DFT results

DFT (PBEsol) predicts that an ultrathin sheet of CrPS₄ (chromium thiophosphate) has an IP of 5.6 eV.

DFT (PBEsol) predicts that a sheet of SnS (on the lattice of SnSe) has an IP of 4.9 eV.

MS0 predicts that an ultrathin sheet of Ge₂SeTe (remark: doubtful: the cell isn't fully relaxed) has an IP of 4.3 eV.

hybrid DFT (HSE06) gives an ultrathin sheet of Mo₂S₂SeTe (+2.4% in-plane biaxial strain) (remark: doubtful) an IP of 6.1 eV.

DFT (PBEsol) gives an ultrathin sheet of SnS₂ (tin disulfide) (+1.2% in-plane biaxial strain) an IP of 6.8 eV.

DFT (PBEsol) gives an ultrathin sheet of MoS₃TeW (remark: doubtful) an IP of 5.9 eV.

hybrid DFT (HSE06) predicts that an ultrathin sheet of MoO₆W (remark: doubtful) has an IP of 10.0 eV.

DFT (PBEsol) gives an ultrathin sheet of HfS₆Sn₂ (+4.8% in-plane biaxial strain) an IP of 6.7 eV.

hybrid DFT (HSE06) predicts that a sheet of YTeCl (on the lattice of BiTeCl) (remark: doubtful) has an IP of 6.7 eV.

DFT-LDA gives a sheet of Ga4TeSeS2 (+1.5% uniaxial strain along a shortest lattice vector, other dimensions held) (remark: doubtful) an IP of 5.9 eV.

BLYP gives a sheet of CdI2 an IP of 6.4 eV.

hybrid DFT (HSE06) predicts that an ultrathin sheet of ClSbTe (remark: doubtful) has an IP of 6.0 eV.

DFT (PBEsol) gives a sheet of WS2 (-0.5% biaxial strain in its plane) an IP of 5.7 eV.

DFT-LDA gives an ultrathin sheet of Cl₂NbSe₂ (uniaxially strained in-plane by +2%, normal to a shortest lattice vector) an IP of 5.5 eV.

DFT (r2SCAN) gives an ultrathin sheet of Se₂SnZn (remark: doubtful) an IP of 5.5 eV.

sX-LDA gives an ultrathin sheet of Bi₂Ge₂Se₅ (+0.5% in-plane biaxial strain) an IP of 6.1 eV.

DFT (PBEsol) predicts that an ultrathin sheet of BiSb₃SeTe₅ (uniaxially strained in-plane by +2%, normal to a shortest lattice vector) (remark: doubtful) has an IP of 5.0 eV.

HSE06@PBE gives an ultrathin sheet of As₂Se₃ (arsenic triselenide) (+1.2% in-plane biaxial strain) an IP of 5.5 eV.

DFT (r2SCAN) predicts that a sheet of Sn2SeTe has an IP of 4.2 eV.

DFT-LDA predicts that an ultrathin sheet of CdBr₂ (cadmium bromide) has an IP of 7.3 eV.

r2SCAN+rVV10 predicts that an ultrathin sheet of ScCl₃ (scandium chloride) has an IP of 8.6 eV.

hybrid DFT (HSE06) gives a sheet of CoCrS2Br2 (+2% uniaxial strain along a shortest lattice vector) an IP of 6.6 eV.

HSEsol gives an ultrathin sheet of BiGeScTe₄ (+1% in-plane biaxial strain) (remark: doubtful) an IP of 6.3 eV.

DFT (r2SCAN) predicts that an ultrathin sheet of GeSSe (remark: doubtful) has an IP of 6.3 eV.

HSE06@PBE gives a sheet of SnPbSe2 (remark: doubtful) an IP of 5.9 eV.

r2SCAN+D3(BJ) predicts that an ultrathin sheet of InSe (indium monoselenide) has an IP of 6.2 eV.

hybrid DFT (HSE06) predicts that a sheet of ZrNI (on the lattice of UNI) has an IP of 6.6 eV.

PBE0@PBE predicts that an ultrathin sheet of B₂NSb (+1.5% in-plane biaxial strain) has an IP of 5.3 eV.

PBEsol+D3 predicts that an ultrathin sheet of Sb₂S₃ (antimony trisulfide) (uniaxial strain of +1.6% parallel to the shortest primitive vector) has an IP of 5.6 eV.

DFT (r2SCAN) predicts that an ultrathin sheet of GeSe₆Sn₂ (+0.5% in-plane biaxial strain) has an IP of 6.2 eV.

WC gives an ultrathin sheet of MoS₃SeW (uniaxially strained in-plane by +1%, normal to a shortest lattice vector) (remark: doubtful) an IP of 5.9 eV.

DFT (PBEsol) gives an ultrathin sheet of GeS₃Sn (+3% in-plane biaxial strain) an IP of 5.7 eV.